Computed values

Formula	System	Theory	Remark	Result
Ga-Zn-O in the amorphous phase (Ga:Zn at. ratio 5:1)	O atom (bonded to 3 Ga; 2.08 Å from the defect) at an O vacancy (charge 0; the missing O was bonded to 3 Ga; nearest metals Ga at 1.5 Å, Ga at 1.5 Å, Ga at 2.0 Å, Ga at 3.2 Å and Zn at 3.3 Å)	LAK on r2SCAN geometries	such values missed their lab check; a learned potential made the glass	¹⁷O quadrupole coupling constant (C_Q) 2.24 MHz
amorphous In-Zn oxide (In:Zn = 1:5)	O atom (bonded to 4 Zn; 3.49 Å from the defect) at an O vacancy (charge 0; the missing O was bonded to 1 In and 3 Zn; nearest metals Zn at 1.7 Å, In at 1.8 Å, Zn at 2.1 Å, Zn at 2.2 Å and Zn at 3.2 Å)	LAK on r2SCAN geometries	such values missed their lab check; a learned potential made the glass; includes a lasting rearrangement of the glass	¹⁷O quadrupole coupling constant (C_Q) 2.89 MHz
zircon-type ZrSiO₄	La atom occupying a Zr lattice site paired with an O vacancy, charge -2, spin 1/2, about Cs symmetry, nucleus: O with 1 Si at 1.61 Å, 1 Zr at 2.08 Å and 1 La at 2.60 Å, 4.67 Å from the atom with the most spin	HSE06	-	isotropic ¹⁷O HFCC -6.31 MHz; uniaxial hyperfine constant b of the oxygen-17 nucleus (A∥ = a + 2b) -0.61 MHz; ¹⁷O quadrupole coupling constant -3.43 MHz; quadrupole asymmetry parameter 0.04; local spin population from Voronoi analysis 0.005 electrons; atomic s spin population ρs (PAW sphere) 0.001 electrons
the reaction (CH3)2NNH2* → CH3N(CH2)NH2* + H* on Rh(111) precovered with 6.0 Cl per nm²	1.01 nm² cell	rev-vdW-DF2	-	C-H bond length in the transition state (breaking bond) 1.48 Å; TS imaginary mode frequency with a frozen slab (absolute value) 807 1/cm; Bader charge on the adsorbate in the transition state (net) 0.35 e; ZPVE correction to the forward barrier height -0.15 eV
otherwise clean Si(001)-2×1 with one P atom in the nearest like top site not bonded to the site	reaction SiH2Cl* → SiHCl* + H* (decomposition of an adsorbed fragment; the group's H moves to a surface Si atom that is three or more bonds from its site, and its Si atom bonds to a surface Si atom that is two bonds from its site) at the two atoms of one dimer (Si-SiH2Cl and Si-Cl), slab model with a 2.36 nm² lateral cell	transition-state theory on r2SCAN+rVV10	this method missed its lab check on barriers; a bare dimer is flat rather than buckled in some state; a lower path may exist; its electronic state is in doubt; the reference surface relaxed to a lower form	log₁₀ of the first-order rate constant for barrier crossing at 400 °C, in s⁻¹ 5.8; log₁₀ of the first-order rate constant for barrier crossing at 600 °C, in s⁻¹ 7.4; log₁₀ of the first-order rate constant for barrier crossing at 800 °C, in s⁻¹ 8.4; log₁₀ of the first-order rate constant for barrier crossing at 1000 °C, in s⁻¹ 9.1
vacuum-separated HfO₂ (011) slab containing 8 cation planes and constructed from the nonpolar orthorhombic structure (space group Pbcn)	indices for (a, b, c) = (4.9, 5.7, 5.2) Å, 2 H₂O(ads) per 38 Å² on each side	r2SCAN+rVV10	not checked against measurements; sensitive to the arrangement of H	abs(E_vac(top face) − E_vac(bottom face)) 0.04 eV; Δ(E_vac − E_VBM) relative to the bare film (bulk VBM, mean of the two faces) -0.46 eV
the reaction SiFCH3* → SiCH3* + F* on Pt(111)	-	rev-vdW-DF2	this method missed its lab check; the top lies below the separated reactants or products	forward activation barrier from the adsorbed reactant 1.43 eV
pristine C54 TiSi₂(001)	N atom (bonded to 2 C and Ta; N-C 1.45 Å, N-Ta 1.98 Å) of intact adsorbed Ta(NMe2)5, surface coverage 0.64 nm⁻²	PBEsol ΔSCF on r2SCAN+rVV10 geometries	its lab check passed, but had no case like this; the thin slab distorts; the surface is metastable, as it has a lower form; at best metastable, as a reacted form is lower; the hole is probably overscreened in this small cell; a charge-transfer final state, so the main line may lie higher	N 1s core-level binding energy (CLBE, Fermi-level reference, aligned to one measured peak) 399.49 eV
adsorbed H₂ on tetragonal WSi₂(112) (Si termination, Si precoverage 14.5 nm⁻²)	slab area 1.24 × 10⁻¹⁴ cm² per cell	rev-vdW-DF2	the surface itself rearranges; the layer rearranges into a lower form than its reference; an adsorbed state may be short-lived; the search may have missed a lower arrangement of the layer	total net Bader charge summed over the adsorbate atoms -0.01 e; ΔWF on adsorption 0.04 eV; top harmonic vibrational frequency of the adsorbed species 4262 1/cm
adsorbed Ru(CO)₄ splitting into adsorbed Ru(CO)₃ and adsorbed CO on the Al-terminated (100) facet of RuAl, precovered with 1.9 CH₃CH(CH₂)CH₃ nm⁻²	slab area 1.07 × 10⁻¹⁴ cm² per cell	optB88-vdW//rev-vdW-DF2	the same calculation in rev-vdW-DF2 missed its lab check on clean surfaces' barriers; an adsorbed state may be short-lived; it may split as it lands; the top lies below the separated reactants or products	forward activation barrier from the adsorbed reactant -0.01 eV
H₂SO₄ attack on a Ga(OH)₂(H₂O)-OGa(OH)₂(H₂O) cluster representing Ga₂O₃ with Ga–O bond rupture in aqueous medium	3 more waters included explicitly, 1 mol dm⁻³ etchant with its components already associated, metal first takes up the new ligand	B3LYP-D4/C-PCM	this method missed its lab check; the metal has fewer neighbors than in many solids, so may react far more easily than its film; the metal may hold too few waters; ωB97M-V's barriers on metals are below measured ones; forms with a further bridge, which can be much lower, were left out	free-energy increase ΔG at 25 °C between the two states identified by ωB97M-V as setting the barrier 49.7 kJ/mol
the gas-phase protolysis TaF5 + CH3C(O)OH → Ta(CH3C(O)O)F4 + HF	-	r2SCAN-D4//ωB97X-D3(BJ)	the same calculation in ωB97M-V missed its lab check on activation energies; the saddle lies below the separated products	ΔH‡(298 K) relative to separated reactants on the singlet surface -25.2 kJ/mol